Compound & Case & Method & Remark & E$_B$(Rh 3d5/2) (E$_F$ = 0, calibrated to one experimental line) [eV] & Rh 3d5/2 relative binding energy (substrate line set to zero) [eV] \\
\hline
adsorbate-free Rh (111) facet & surface Rh atom (bonded to 9 Rh, and to Si of the adsorbate; 0.1 Å above the adsorbate-free surface's top heavy atom) beside reacted SiCl4 (split into Cl3Si (on Rh) and Cl (on Rh)), coverage 1.01 per nm² & PBEsol ΔSCF on r²SCAN+rVV10 geometries & its lab check passed, but had no case like this; other products may be lower & 307.13 & -0.08 \\